First-principles data

TASK run on Na3Au3H4F2 [Cm, #8] finished: electron effective mass m* = 0.48 m_e
r²SCAN run on AuCNS [R3m] finished: electron effective mass m* = 0.52 m_e